Computed values

gaseous bis(diethylamino)silane (SiH2(NEt2)2), C atom (bonded to 2 H, N and C; one of 4 alike), isolated gas-phase molecule; r2SCAN+rVV10; length of the shortest carbon–hydrogen bond: 1.09 Å; longest C–H bond: 1.10 Å; interatomic distance between bonded C and N atoms: 1.45 Å; bond length d(C-C): 1.53 Å
RP Ba3Ti2O7, (001) film at +2% biaxial strain, space group Fmm2, the ideal Ruddlesden-Popper cell's axes a ≤ b; LDA (remark: the same calculation in PBEsol on the r2SCAN+rVV10 structure missed its lab check); ε_∞ along a: 5.34; ε^∞_bb: 5.34; ε_∞ along c: 5.43
MoSi2 (I4/mmm), Nb on Mo's site at the stacking fault on (110), with a shift of 1/4[1-11]; RPBE on r2SCAN geometries (remark: not checked against measurements); E_seg at the site nearest the fault plane, negative for binding: -0.003 eV; E_seg at the most stable site near the fault, negative for binding: -0.085 eV
gas-phase reaction HfCpCl3 → HfCl3 + Cp; RPBE//PBE0-D3(BJ) (remark: not checked against measurements); ΔH_rxn at 298 K: 351.9 kJ mol⁻¹
bare C54-TiSi2(001), HfCl4 adsorbed on a full inhibitor layer of butanal (bound by butanal → C4H7O* + H*; 3.8 per nm²), 1.57 nm² cell; r2SCAN+rVV10 (remark: not checked against measurements; the inhibitors move aside, over an unknown barrier; the slab has a lower form); energy of molecular adsorption, with negative values meaning bound: -1.66 eV
α-quartz GeO2, As_Ge center; DD-RSH-CAM; nearest-neighbour As–O distance, charge state +1: 1.65 Å; off-centre displacement of the As atom at charge +1: 0.05 Å; nearest-neighbour As–O distance, charge state -1: 1.74 Å; off-centre displacement of the As atom at charge -1: 0.24 Å
4H-SiC (P6_3mc, #186), F_i center, 4H polytype, charge -1, atom: F with 3 Si at 1.87 Å and 6 C at 2.26 to 2.29 Å, part of the defect; r2SCAN ΔSCF (remark: such values missed their lab check, which had only other elements); F 1s core-level shift with respect to F_C in the +1 charge state: -2.73 eV; initial-state component of the F 1s XPS chemical shift, referenced to fluorine substituting for carbon in the +1 charge state: -2.83 eV; final-state relaxation contribution to the F 1s BE shift (reference: F on the C sublattice at charge +1): 0.10 eV
α-cristobalite SiO2(101) surface with 4.9 Si-CH3 groups per nm², surface Si atom (bonded to 3 O, and to F of the adsorbate; 2.3 Å below the adsorbate-free surface's top heavy atom) beside reacted XeF2 (split into CH3FXe (with CH3 from the slab, with no bond to the surface) and F (on Si)), adsorbed at an areal density of 0.61/nm²; r2SCAN on r2SCAN+rVV10 geometries (remark: other products may be lower); ground-state QTAIM charge of Si: 3.24 e; Bader charge on Si in the core-hole state, including the charge of the hole: 3.54 e
reaction of the F⁻ anion with Si(OH)3–NHCH3 (model compound for SiCN) that cleaves the Si–N linkage in water, 3 added explicit waters, c(etchant) = 1 mol/L, along the associative path; ωB97M-V/SMD//B3LYP-D4 (remark: this method missed its lab check; ωB97M-V's Si-N barriers are far below those from measured etch rates); ΔE‡_elec(gas) contribution to ΔG‡ (25 °C): -106.8 kJ mol⁻¹; continuum solvation component of the Gibbs free energy barrier at 25 °C: 71.7 kJ mol⁻¹; zero-point component ΔE_ZPE of the Gibbs activation energy at 25 °C: 12.3 kJ mol⁻¹; thermal enthalpy component of the free energy barrier at 25 °C: -8.9 kJ mol⁻¹; −TΔS contribution to ΔG‡ at 25 °C: 72.8 kJ mol⁻¹
ZnO, N_i center, defect charge +1, total spin 1, approximate point group Cs; HSE06 (remark: such values missed their lab check; not corrected for spin contamination); spin-spin contribution to the zero-field splitting D: 33695 MHz; absolute value of the rhombic ZFS parameter E (spin-spin part): 194 MHz
the gas-phase dissociation MoMe5 → MoMe4 + CH3; PBE0-D3(BJ)//ωB97X-D3(BJ) (remark: not checked against measurements); bond cleavage energy at 0 K: 1.19 eV
H-covered Ge(001)-2×1, with its top layer of Si, reaction H* + H* → H2(g) (recombinative desorption) at the two atoms of one dimer (Si-H and Si-H), 2.56 nm² cell; transition-state theory on HSE06-D3(BJ)//r2SCAN+rVV10 with a ωB97M-V cluster correction (remark: r2SCAN+rVV10 missed its lab check on barriers); log10[k(300 °C)/s⁻¹]: -10.9; log10[k(400 °C)/s⁻¹]: -7.3; log10[k(500 °C)/s⁻¹]: -4.6
(110) face of bare tungsten, ordered monolayer of the thiol C7H8S (R-SH → RS* + ½ H2, R = benzyl), 1-molecule cell, 3.54 molecules/nm²; rev-vdW-DF2 (remark: this kind of calculation missed its lab check; such tilts were far too large); tilt angle of the tails relative to the surface normal: 62 degrees
bare copper(111), reaction Ru(tmm)(CO)3 → Ru(CO)3* + tmm* (Ru(tmm)(CO)3 = tricarbonyl(trimethylenemethane)ruthenium) at a full inhibitor layer of 1-octanethiol (bound by OctSH → C8H17S* + ½ H2; 6.1 per nm²), in-plane cell area 1.48 nm², pressure of the gas 10 Pa; transition-state theory on optB88-vdW//r2SCAN+rVV10 (remark: not checked against measurements; from a constrained structure, not a true saddle; the inhibitors move aside, over an unknown barrier; with estimated vibrations); log10 of the rate constant from the adsorbed state in s⁻¹ at 250 °C: -73.5
wurtzite Zn0.67Mg0.33O with Sr on 4.17% of the cation sites, stress-free, one quasi-random Zn30Mg16Sr2O48 cell, single domain; PBEsol (remark: the same calculation in r2SCAN+rVV10 missed its lab check); d33: 17.5 pm/V; d31: -7.9 pm/V; d15: -11.9 pm/V; thin-film piezoelectric coefficient d33,f along c, substrate-clamped: 8.41 pm/V
Sn on Si's site in free-standing monolayer WSi2N4; rev-vdW-DF2 (remark: an unsure charge correction; such values missed their lab check); E(1-/2-) - E_VBM: 1.50 eV; E_CBM - E(1-/2-): 0.58 eV; (-1/-2) charge transition level relative to the vacuum level: -3.85 eV
asymmetric 51.7° grain boundary (6 -8 5)/(2 0 -1) (Σ25) in fluorite NiSi2; r²SCAN (remark: not checked against measurements); interfacial energy of the grain boundary: 1.08 J/m²
interstitial O at the hcp Ru (12 -10 -2 3)/(-4 -6 10 13) asymmetric 53° boundary, site at rank 47 of 161 in descending stability according to a machine-learned interatomic potential, solute atoms per area 0.77 nm⁻²; r²SCAN; shortest O–Ru interatomic distance: 1.98 Å; QTAIM (Bader) atomic charge of the O solute: -1.02 e; V_Voronoi(O solute): 10.2 Å3
heavily doped Ge (Fd-3m) with B substituting for 1.85% of the host atoms (8.1×10²⁰ cm⁻³), neutral dopants arranged periodically, fixed undoped r2SCAN cell, without spin-orbit interaction, E_c evaluated at L; HSE06 on r2SCAN geometries (remark: this method missed its lab check; the band edge that is followed isn't the host's outermost in this method); theoretical bandgap shift upon doping, measured between the host-like band edges: -0.063 eV
RuAl (Pm-3m, #221), interstitial oxygen diffusion; PBEsol + harmonic transition-state theory on rescaled r2SCAN geometries and vibrations (remark: not checked against measurements); log₁₀ D (D in m²/s) at 100 °C: -26.5; log₁₀ D (D in m²/s) at 400 °C: -17.4; log₁₀ D (D in m²/s) at 800 °C: -13.3; Arrhenius activation energy E_a of diffusion at 400 °C: 1.50 eV; log₁₀ of the diffusivity prefactor in m²/s at 400 °C: -6.2
the gas-phase reaction Al(N(CH3)2)2(iPr-amd) → Al(N(CH3)2)2 + iPr-amd, iPr-amd: N,N'-diisopropylacetamidinate; rev-vdW-DF2//PBE0-D3(BJ) (remark: not checked against measurements); ΔH_rxn at 298 K: 463.6 kJ mol⁻¹
amorphous multicomponent oxide with In, Ga and Zn cations in a mole ratio of 4:2:3, Zn atom (bonded to 5 O; 2.36 Å from the defect) at interstitial H (charge -1; as a hydroxyl; nearest metals Zn at 2.4 Å, In at 2.6 Å, In at 2.6 Å, In at 3.0 Å and In at 3.0 Å); r²SCAN (remark: not checked against measurements; a learned potential made the glass; it may ionize in a larger cell; metals trap two of the electrons, and in HSE06 such forms are almost never as stable as charge +1; includes a lasting rearrangement of the glass; without the cell's charged background, about 0.2 eV higher per unit of positive charge; with the core hole its sign may differ); initial-state contribution to the Zn 1s binding energy shift from the average over Zn atoms in the defect-free film: 0.14 eV; initial-state chemical shift of the Zn 1s XPS binding energy from the same atom's defect-free value: 0.05 eV
ZrO2(-111) (monoclinic, hydroxylated, terminal OH 2.3/nm², bridging OH 2.3/nm², H2O 2.3/nm²), band of the O-H stretch of hydrogen-bonded OH bonded to two Zr (3 modes per cell), 1.3 nm² surface cell; PBEsol (remark: not checked against measurements; rough, from few k-points); sum of the two in-plane components of the infrared intensity per cell: 2500 km/mol
Si(100)-(2×1), with one Cl on each dimer atom, SnCl4 adsorbed, 1.18 nm² cell, gas at 10 Pa; transition-state theory on optB88-vdW//r2SCAN+rVV10 (remark: not checked against measurements); log10 of the equilibrium fractional coverage of the molecular (non-dissociated) precursor state at 250 °C, ignoring its reactions: -8.7
InMe3 adsorbed on hydroxylated bixbyite In2O3(111), with 3.4 bridging OH per nm², non-dissociative adsorption, θ = 0.56 nm⁻²; RPBE-D3//r2SCAN+rVV10 (remark: not checked against measurements; at best metastable, as a reacted form is lower in r2SCAN+rVV10); adsorption energy, negative when adsorption is favourable: -1.05 eV
SiCl4 on fluorinated α-Al2O3(0001) with 15.3 bridging F/nm², non-dissociative adsorption, θ = 0.73 nm⁻²; RPBE-D3//r2SCAN+rVV10 (remark: not checked against measurements); adsorption energy, negative when adsorption is favourable: -0.34 eV
Ge-H bond cleavage in Ge(SiH3)3-H (a cluster model of SiGe) by F⁻ in aqueous solution, 3 extra explicit H2O, [etchant] = 1 M, direct route, no adduct; PBE0-D3(BJ)/SMD//B3LYP-D4 (remark: this method missed its lab check); Gibbs free energy of the reactant complex relative to the separated reactants at 25 °C: 36.9 kJ mol⁻¹; Gibbs energy of the first transition state relative to the separated reactants (Ge-F forms, Ge-O forms and Ge-H breaks, 25 °C): 186.3 kJ/mol; Gibbs energy with respect to the infinitely separated reactants of the intermediate with the bond cleaved and a new group attached to the centre at 25 °C: 185.7 kJ mol⁻¹; Gibbs free energy of the second transition state (H transfer) relative to the separated reactants at 25 °C: 185.3 kJ mol⁻¹; Gibbs free energy of the product complex relative to the separated reactants at 25 °C: 74.8 kJ mol⁻¹
amorphous multicomponent oxide with In, Ga and Zn cations in a mole ratio of 1:3:2, Ga atom (bonded to 4 O; 3.60 Å from the defect) at an O vacancy holding two H (charge 0; as two H on metals; the missing O was bonded to 2 In and 1 Ga; nearest metals In at 1.8 Å, Ga at 1.8 Å, In at 2.3 Å, Ga at 3.1 Å and Ga at 3.2 Å); r²SCAN (remark: not checked against measurements; a learned potential made the glass; with the core hole its sign may differ); initial-state contribution to the Ga 1s binding energy shift from the average over Ga atoms in the defect-free film: 0.05 eV; initial-state chemical shift of the Ga 1s XPS binding energy from the same atom's defect-free value: 0.13 eV
hydroxylated monoclinic HfO2(001) surface with a bridging OH density of 7.6 nm⁻², reaction O-H* + Sn(NMe2)4 → O-Sn(NMe2)3* + HNMe2 (first ligand exchange), 1.06 nm² supercell; ωB97M-V//r2SCAN+rVV10 (remark: r2SCAN+rVV10 missed its lab check on barriers; a barrierless path may exist; crowded by its periodic images); activation barrier from the adsorbed state: 0.05 eV; transition-state energy relative to the separated reactants: -2.03 eV; reverse barrier height with respect to the products in their adsorbed state: 0.22 eV
vacancy-compensated Mg-doped Pca2₁ HfO2, Mg on 3.12% of cation sites and vacancies on 1.56% of O sites, +2% biaxially strained (111) film, disorder represented by a single Hf31MgO63 SQS, concerted polarization flip via Pbcm as the oxygens pass between cations from one side of their plane to the other; r²SCAN (remark: the same calculation in r2SCAN+rVV10 missed its lab check; real films switch at far lower fields); theoretical intrinsic coercivity from the steepest slope of the polarization-reversal path, forward: 19.3 MV/cm; intrinsic E_c from the steepest slope of the path (backward): 18.5 MV/cm
product complex for the gas-phase abstraction reaction TiCl4 + SiH3 → TiCl3 + SiH3Cl, calculated as a doublet; PBE0-D3(BJ)//ωB97X-D3(BJ) (remark: not checked against measurements); enthalpy at 298 K with respect to the infinitely separated reactants: -122.8 kJ mol⁻¹
an extra O atom in amorphous Ti37Al27C36, in one cell, at the highest saddle of the easiest endless path, with nearby atoms Al 1.80, Al 1.87, Ti 1.96, Ti 2.46 Å away, without zero-point energy; RPBE on rescaled r2SCAN geometries (remark: not checked against measurements; the glass itself settled at a site, which makes this unsure; a site's energy may be too low, if the glass itself settled; a most stable site has a host atom moved to another place, and a lower one may have been missed; for H in metallic glasses such barriers are mostly above the measured ones; a learned potential made the glass); activation energy for diffusion Q_d: 1.24 eV